DFT results

Compound; Symmetry; Case; Method; Result; measured
Y3AlO6; R3, no. 146; -; SevenNet-0 (machine-learned potential); "elastic constant C44 68.29 GPa; Poisson's ratio (Hill average) 0.301; longitudinal speed of sound in a polycrystal 6.775 km/s; transverse speed of sound in a polycrystal 3.618 km/s; elastic Debye temperature 510.9 K"; -
SnCd2Se3; I4/mmm, no. 139; -; PET-OMAD-S (machine-learned potential); elastic constant C44 19.48 GPa; -
Al4TeSe2S; P3m1, no. 156; at the lattice parameters of Ga4TeSe2S; MACE-MPA-0+D3(BJ) (machine-learned potential); "elastic constant C44 10.27 GPa; Poisson's ratio (Hill average) 0.279"; -
MgCdSeTe; P3m1, no. 156; -; PET-MAD-S 1.6 (machine-learned potential); "elastic constant C44 10.88 GPa; Poisson's ratio (Hill average) 0.352; longitudinal speed of sound in a polycrystal 3.550 km/s; transverse speed of sound in a polycrystal 1.697 km/s; elastic Debye temperature 180.8 K"; -
In5AlAs2Sb4; P3m1; -; PET-OMAD-S (machine-learned potential); "elastic constant C44 19.22 GPa; Poisson's ratio (Hill average) 0.303; Vickers hardness (empirical estimate) 3.164 GPa; longitudinal speed of sound in a polycrystal 3.691 km/s; transverse speed of sound in a polycrystal 1.961 km/s; elastic Debye temperature 206.7 K"; -
NaCsNbSe2; P3m1, no. 156; -; PET-OMat-S (machine-learned potential); elastic constant C44 4.63 GPa; -
Sb2Te3; R-3m, no. 166; -; PET-MAD-S 1.6+D3(BJ) (machine-learned potential); elastic constant C44 21.26 GPa; -
fcc Mg; -; -; GGA-PBE; "elastic constant C44 24.14 GPa; Poisson's ratio (Hill average) 0.313; longitudinal speed of sound in a polycrystal 5.662 km/s; transverse speed of sound in a polycrystal 2.954 km/s; elastic Debye temperature 346.1 K"; "Mg (P63/mmc): Debye temperature = 400 K (low-temperature value); Mg (hcp, P63/mmc): Poisson's ratio = 0.29 (polycrystal), transverse speed of sound = 3153 m/s (polycrystal); Mg (phase not stated): longitudinal speed of sound = 5.77 km/s (polycrystal, drawn and annealed)"
In3B2P2As3; R3m, no. 160; -; MACE-MPA-0 (machine-learned potential); "elastic constant C44 15.13 GPa; Poisson's ratio (Hill average) 0.350; Vickers hardness (empirical estimate) 3.491 GPa; longitudinal speed of sound in a polycrystal 4.507 km/s; transverse speed of sound in a polycrystal 2.165 km/s; elastic Debye temperature 258.7 K"; -
ScGaN2; P3m1, no. 156; at the lattice parameters of ScAlN2; PET-MAD-S 1.6 (machine-learned potential); elastic constant C44 55.11 GPa; -
Ca3MgO4; P4/mmm, no. 123; -; SevenNet-0 (machine-learned potential); "elastic constant C44 72.15 GPa; Poisson's ratio (Hill average) 0.234; longitudinal speed of sound in a polycrystal 7.830 km/s; transverse speed of sound in a polycrystal 4.615 km/s; elastic Debye temperature 644.6 K"; -
SnZrO3; Pm-3m, no. 221; -; GGA-PBEsol; "elastic constant C44 57.77 GPa; Poisson's ratio (Hill average) 0.303; longitudinal speed of sound in a polycrystal 6.708 km/s; transverse speed of sound in a polycrystal 3.563 km/s; elastic Debye temperature 491.1 K"; -